First-principles data

LAK on r²SCAN geometries gives an O atom (bonded to 2 Ga and 1 Zn; 2.67 Å from the defect) at an O vacancy holding one H (charge -1; as H on metal; the missing O was bonded to 1 Ga and 2 Zn; nearest metals Ga at 1.6 Å, Zn at 2.4 Å, Zn at 2.8 Å, Zn at 3.3 Å and Ga at 3.3 Å) in amorphous InGaZnO4 of low density (5.53 g/cm³) (remark: such values missed their lab check; a learned potential made the glass; metals trap two of the electrons, and in HSE06 such forms are almost never as stable as charge +1) a quadrupole coupling C_Q of ¹⁷O of 4.55 MHz.

r²SCAN+rVV10 gives the reaction Si* + F* + H2O(g) → Si(OH)* + HF(g) at a top Si atom (originally bonded to 3 O and 1 F) on α-cristobalite SiO2(101) with an F coverage of 4.9 nm⁻² (1.63 nm² supercell) (remark: not checked against measurements) a reaction energy of the ligand's uptake of 0.36 eV.

r²SCAN gives S on Si's site next to interstitial H in diamond cubic Si (Fd-3m) (charge +1) (remark: such values missed their lab check; one k-point can split like atoms by about 0.3 eV; the frozen core may make Si's shifts 10 to 20% too large) an initial-state Si 2p binding-energy shift from the perfect crystal (one atom 5.9 Å from the defect's centre) of 0.32 eV.

transition-state theory on RPBE//r²SCAN+rVV10 predicts that the reaction ZnEt* → Zn* + Et* (further dissociation; following ZnEt2 → ZnEt* + Et*; the grafted Zn is bonded to three Ru of the surface) on bare Ru(0001) surface (1.01 nm² supercell) (remark: not checked against measurements) has a log10 of the rate constant of crossing the barrier in s⁻¹ (100 °C) of 2.1, a log10 of the rate constant of crossing the barrier in s⁻¹ (200 °C) of 4.2, a log10 of the rate constant of crossing the barrier in s⁻¹ (300 °C) of 5.6 and a log10 of the rate constant of crossing the barrier in s⁻¹ (400 °C) of 6.6.

LDA gives HfO2 in the tetragonal P42/nmc phase (ε_xx = ε_yy = +1% referred to the polar phase's (101) plane, this phase's own lowest-energy orientation) (remark: not checked against measurements) a mean optical permittivity of 5.21.

RPBE//rev-vdW-DF2 predicts that the elementary step MoO2Cl2* → MoOCl2* + O* on O-covered Mo(110) with 6.2 preadsorbed O atoms per nm² (supercell area of 1.12 nm²) (remark: the layer rearranges into a higher form than its reference, and a lower one may exist) has an energy of the transition state relative to the gas-phase reactant of -1.13 eV and an energy of the transition state less that on the clean surface, both relative to the gas of 1.68 eV.

r²SCAN+rVV10 gives the reaction O-H* + Mo(NtBu)2(NMe2)2 → O-Mo(NtBu)2(NMe2)* + HNMe2 (Mo(NtBu)2(NMe2)2 = bis(tert-butylimido)bis(dimethylamido)molybdenum) at a full inhibitor layer of bis(dimethylamino)dimethylsilane (bound by SiMe2(NMe2)2 + H* → SiC4H12N* + C2H7N; 1.8 per nm²), less one molecule per cell, on a-Al2O3 slab with 7.2 surface OH per nm² (surface cell area 1.11 nm²) (remark: one patch of a glass that a learned potential made; the slab has a lower form) a reacting H-N distance at the transition state of 1.30 Å, a reacting Mo-O distance at the transition state of 2.24 Å, a reacting O-H distance at the transition state of 1.18 Å and a reacting Mo-N distance at the transition state of 2.17 Å.